Simulation summary

K2Rb2CdP2 (R3m) by r2SCAN+D3(BJ) (remark: doubtful: it includes the strain energy of another functional's geometry) => mixing enthalpy with respect to R-3m Rb4CdP2 and R-3m K4CdP2 7.267 meV/atom